First-principles data

## the gas-phase oxidative addition WCp2 + CH4 → WH(CH3)Cp2
PBE0-D3(BJ)//ωB97X-D3(BJ) results
remark: the same calculation in ωB97M-V missed its lab check on activation energies; DFT didn't confirm the whole path; strong spin-orbit coupling is left out
ΔHTS (298 K, singlet, step 2 of 2, vs. separated reactants): 28.5 kJ mol⁻¹

## O vacancy in amorphous In–Ga–Zn–O with a cation ratio In:Ga:Zn of 1:4:1, 174-atom model no. 5
r2SCAN + transition-state theory results
remark: a learned potential made the glass; not checked against measurements
defect diffusivity at 100 °C in charge state +2, as log10(D in cm²/s): -19.1
defect diffusivity at 200 °C in charge state +2, as log10(D in cm²/s): -15.5
defect diffusivity at 300 °C in charge state +2, as log10(D in cm²/s): -13.2
defect diffusivity at 400 °C in charge state +2, as log10(D in cm²/s): -11.5

## dried amorphous SiO2, with strained, exposed Si and 1.4 free OH per nm², surface Si atom (bonded to 3 O, and to O of the adsorbate; 1.5 Å below the adsorbate-free surface's top heavy atom) beside reacted Si(OEt)4 (split into C6H15O3Si (on O) and C2H5O (on Si)), coverage 0.69 per nm²
r2SCAN on r2SCAN+rVV10 geometries results
remark: one small patch, and a learned potential made the glass; the surface is metastable, as it has a lower form; other products may be lower
ground-state QTAIM charge of Si: 3.23 e
net Bader charge of the core-ionized silicon atom, core-hole charge included: 3.45 e

## polar Pca2₁ phase of ZrO₂ with 3.12 cat.% Ca and 6.25 cat.% Nb, cell and ions relaxed to zero stress, single Zr₂₉Nb₂CaO₆₄ SQS cell, single-domain state, 1 along the long axis, 3 along P measured from the fluorite phase
PBEsol results
remark: not checked against measurements
e33: -1.52 C/m²
e31: -1.73 C/m²
e32: -1.82 C/m²
e15: -0.26 C/m²
e24: 0.83 C/m²

## N₂ on clean Ti(0001), associative (non-dissociative) adsorption at 0.84 nm⁻²
rev-vdW-DF2 results
remark: the program warned about an electronic state
shortest adsorbate–surface N–Ti distance: 1.94 Å

## zinc-blende SiC, substitutional B impurity at the C site, 3C polytype, charge 0, spin 1/2, about C1 symmetry, nucleus: Si with 3 C at 1.87 to 1.88 Å and 1 B at 2.02 Å, 2.02 Å from the atom with the most spin
HSE06 results
remark: the isotropic part lacks core polarization
weakest principal silicon-29 hyperfine coupling: -18.2 MHz
intermediate-magnitude principal value of the ²⁹Si hyperfine tensor: -19.1 MHz
largest-magnitude principal value of the ²⁹Si hyperfine tensor: -99.7 MHz

## amorphous Si3N4 with 4.3 NH2 and 4.3 NH per nm², reaction N-H* + Ru(EtCp)2 → N-Ru(EtCp)* + EtCpH (Ru(EtCp)2 = bis(ethylcyclopentadienyl)ruthenium), 1.16 nm² cell
ωB97M-V//r2SCAN+rVV10 results
remark: r2SCAN+rVV10 missed its lab check on barriers; a higher saddle may lie on the way; a lower path may exist; its edge-sharing tetrahedra may be unusually reactive; one patch of a glass that a learned potential made; the slab has a lower form
energy of the transition state with respect to the separated reactants: 1.99 eV

## gaseous CrO
PBE0-D3(BJ) results
central-atom-to-ligand Cr-O distance: 1.602 Å
IAO net atomic charge on the central chromium atom: 0.70 e
q(Cr) of the central atom from Bader analysis: 0.85 e

## gas-phase dissociative electron attachment e⁻ + Sn(OMe) → Sn + OCH3⁻
ωB97M-V//ωB97X-D3(BJ) results
remark: not checked against measurements; an atom's spin-orbit lowering may be too small
thermochemical threshold at 0 K: 1.62 eV

## a-InGaZnO₄ (low density, 5.53 g/cc), In atom (neighbours O at 2.10, 2.11, 2.14 and 2.15 Å; H at 1.86 Å; nearest metal Zn at 3.03 Å; 1.86 Å from the defect) at interstitial H (charge -1; as H on metal; nearest metals In at 1.9 Å, In at 2.3 Å, Ga at 3.2 Å, In at 3.2 Å and In at 3.3 Å)
r2SCAN ΔSCF results
remark: not checked against measurements; a learned potential made the glass; usually not the lowest form at this charge; without the cell's charged background, about 0.2 eV higher per unit of positive charge
In 3d XPS binding energy shift vs. the mean over In atoms in the defect-free film: -0.68 eV

## BaTiO₃ with the perovskite structure, (110) film clamped to the lattice of SrRuO3, space group Amm2, pseudocubic axes a ≤ b
LDA results
remark: not checked against measurements
average polar displacement of Ti along a: 0.081 Å
mean polar displacement Δ_Ti along b: 0.081 Å
average polar displacement of Ti along c: 0.000 Å

## the gas-phase reaction Sb(NiPr2)3 → Sb(NiPr2)2 + NiPr2
a collision-limit estimate on r2SCAN-D4//PBE0-D3(BJ) results
remark: not checked against measurements
log10 of an upper bound on the high-pressure rate constant in s⁻¹ at 200 °C: 3.3
log10 of an upper bound on the high-pressure rate constant in s⁻¹ at 300 °C: 6.4
log10 of an upper bound on the high-pressure rate constant in s⁻¹ at 400 °C: 8.6

## free-standing TiO₂ in the rutile structure (P42/mnm, (101) slab, thickness = 6 cation layers), cell: 2×1, cell area: 50 Å², HF uptake: 2 per face per cell
one-shot HSE06 on r2SCAN+rVV10 orbitals and geometries results
remark: not checked against measurements
surface energy σ (mean of both faces, relative to the crystal and free HF at 0 K): 0.0 J m-2
total-energy change on adsorption per HF added to the pristine slab (negative if stabilizing): -1.756 eV

## CuAl2 in I4/mcm, Na migration by the vacancy mechanism, on Al's site, paired with a vacancy of Al
r²SCAN results
QB(Na, TS) from Bader charge analysis: 0.76 e
transition-state sodium magnetic moment: 0.0 Bohr magnetons
V_rel (saddle point): 2.6 Å^3
shortest Na-Cu interatomic distance at the saddle point: 2.71 Å
shortest Na-Al interatomic distance at the saddle point: 2.94 Å

## shorted FeCAP made of (001)-oriented Pca21 Hf₀.₅Zr₀.₅O₂ and W(110) electrodes, 8 cation planes thick, ordered alloy, at +2% biaxial strain, bcc W strained to fit the film, abrupt single-domain model, polarization counted from cubic fluorite, at the interface that the polarization points away from
r2SCAN+rVV10 results
remark: not checked against measurements
vertical distance between the outermost film cations and the electrode's surface plane: 2.77 Å
buckling of the first electrode layer: 0.22 Å
net Bader charge on the half of the electrode adjacent to the interface: 3.24 e/nm²
average atoms-in-molecules (AIM) charge q(O) of the film's outermost oxygen: -1.25 e
signed distance from the film's outermost cation plane to its outermost oxygen atom (outward positive): 1.48 Å

## the gas-phase reaction GaH2(NEt2) → GaH2(NHEt) + C2H4
r2SCAN-D4//PBE0-D3(BJ) results
remark: not checked against measurements
ΔH_298K for the reaction: 77.5 kJ mol⁻¹

## gas-phase dissociation AuMe(PH3) → Au(PH3) + CH3
PBE0-D3(BJ)//ωB97X-D3(BJ) results
remark: not checked against measurements
D_0: 3.15 eV

## gaseous [Pb(NEt2)2]2
PBE0-D3(BJ) results
dipole moment of the molecule, μ: 0.48 D
ε_HOMO: -5.16 eV
calculated HOMO-LUMO energy gap: 4.51 eV
E_ZPE: 1454.2 kJ mol⁻¹
standard molar entropy at 298 K: 853 J/(mol K)
calculated harmonic wavenumber of the strongest IR absorption band: 3114 cm^-1

## CH3CHC adsorbed on Ru(0001)
RPBE//rev-vdW-DF2 results
remark: the same calculation in rev-vdW-DF2 missed its lab check
formation energy relative to CH₄(g) and H₂(g): 2.80 eV

## free-standing (111) slab of polar orthorhombic (Pca21) HfO₂ with 5 cation layers, polar axis along c, 3 H₂O adsorbed on each surface per 45 Å² cell
r2SCAN+rVV10 results
remark: not checked against measurements
cation layer 1–2 spacing change vs. bulk (layer 1 at the positive polar face): 1.3 %
cation layer 2–3 spacing change vs. bulk (layer 1 at the positive polar face): 0.9 %
cation layer 3–4 spacing change vs. bulk (layer 1 at the positive polar face): 0.7 %
cation layer 4–5 spacing change vs. bulk (layer 1 at the positive polar face): 0.4 %

## Ni₂Al₃ in P3̄m1, No. 164, randomly placed Ni vacancies, mean over directions with stationary atoms, defect-to-lattice-site ratio 12.0:100, or 30% of the nickel positions
PBEsol + Kubo-Greenwood results
remark: not checked against measurements
residual electrical resistivity: 49.2 micro-ohm cm
ρ_res/c (c = defect concentration): 4.1 μΩ cm per % of sites

## Mo(110), with half a layer of O in threefold hollows (2×1), Cl atom (bonded to 3 Mo of the surface; one of 2 alike) of reacted TiCl4 (split into Cl2Ti (on Mo and O) and 2 × Cl (on Mo)), coverage 0.89 per nm²
PBEsol ΔSCF on r2SCAN+rVV10 geometries results
remark: not checked against measurements; other products may be lower
Cl 2p3/2 BE shift (after adding the work function of the surface without adsorbates, reference: Cl attached to Ti in TiCl₄ vapor): -1.87 eV

## gas-phase dissociation Pt(CO)2(NCMe) → Pt(CO)2 + MeCN, NCMe: acetonitrile
B2GP-PLYP-D3(BJ)//ωB97X-D3(BJ) results
remark: not checked against measurements
D_0: 0.46 eV

## the gas-phase oxidative addition RhCl3 + NH3 → RhH(NH2)Cl3
ωB97X-D3(BJ) results
remark: a species has a lower, rearranged form
nitrogen–hydrogen distance across the broken bond in the product: 2.39 Å
MBO(N···H) for the cleaved bond in the product: 0.00
new Rh–N bond length in the product: 1.95 Å
Mayer bond order between the newly bonded Rh and N atoms in the product: 0.87
new Rh–H bond length in the product: 1.49 Å
Mayer bond order between the newly bonded Rh and H atoms in the product: 0.92